TiAl$_{2}$BaO$_{6}$ (P4/mmm)
functional: HSE06 hybrid DFT
calculated electronic band gap: 1.29 eV

InNaB$_{2}$C$_{2}$ (P$\bar{3}$m1), under 6 GPa
functional: LAK
calculated electronic band gap: 0.00 eV

Hf2ZrS6 (C2/m), +0.5% biaxial strain in the (001) plane
functional: HSE06@PBE
calculated electronic band gap: 1.71 eV

baddeleyite titanium dioxide, (001)-plane biaxial strain: +1.6%, cell clamped out of plane
functional: DFT (PBEsol)
calculated electronic band gap: 2.25 eV
experiment: unstrained TiO2 (phase not stated): band gap = 3.0 eV (298 K)

Sn$_{4}$AsF$_{4}$Cl (Cm), (010) biaxial strain, ε = +1%
functional: rev-vdW-DF2
calculated electronic band gap: 0.52 eV

AuCuBrI (Pmm2), keeping the CuAuClI lattice
functional: PBE+U
calculated electronic band gap: 0.30 eV

MgSiO$_{3}$ (magnesium metasilicate) (Cm), under 2.5 GPa
functional: HSE06@PBE
calculated electronic band gap: 3.83 eV
experiment: MgSiO3 (enstatite, Pbca) at ambient pressure: band gap = 8.8 eV (300 K, normal-incidence specular reflectance)

ordered Sn$_{0.125}$Si$_{0.875}$C (P3m1)
functional: DFT-LDA
calculated electronic band gap: 0.92 eV

W2Mo5 (C2/m), -1% uniaxial strain along [001]
functional: DFT (PBEsol)
calculated electronic band gap: 0.00 eV

gamma-indium sulfide, (0001) biaxial strain, ε = +1%
functional: HSE06@PBE
calculated electronic band gap: 1.22 eV
experiment: In2S3 (γ, P-3m1): optical gap = 1.44 eV (300 K, Sb-doped, absorption)

BiIn$_{2}$HgMg$_{2}$ (Pm)
functional: r2SCAN meta-GGA
calculated electronic band gap: 0.00 eV

AuScF$_{4}$ (R$\bar{3}$m)
functional: DFT (PBE)
calculated electronic band gap: 0.55 eV